First-principles data

beta-BaHfP₂O₈, -0.75% equibiaxial strain in (0001) | HSE06 hybrid DFT | theoretical band gap 6.28 eV